DFT results

Within r²SCAN on HSE06 geometries, a substitutional Cu impurity at the Zn site (Cu(Zn)) in wurtzite ZnO (charge 0, spin 1/2, about Cs symmetry, nucleus: Cu with 4 O at 1.89 to 2.01 Å, part of the defect and with the most spin) (remark: not checked against measurements; its structure isn't quite that of the measured centre) is found to have a quadrupole coupling eQVzz/h of ⁶³Cu of -142 MHz. Within harmonic transition-state theory on r²SCAN+rVV10//rev-vdW-DF2, the reaction acac* + O* → CH3C(O)CHC(CH2)O* + OH* on Mo(111) (acac: acetylacetonate) (remark: the same calculation in rev-vdW-DF2 missed its lab check on barriers) is found to have a log10 of the forward rate constant in s⁻¹ (200 °C, per site at unit coverages) of 5.3, a log10 of the forward rate constant in s⁻¹ (300 °C, per site at unit coverages) of 6.5, a log10 of the forward rate constant in s⁻¹ (400 °C, per site at unit coverages) of 7.4 and a log10 of the backward rate constant in s⁻¹ (300 °C, per site at unit coverages) of 7.4.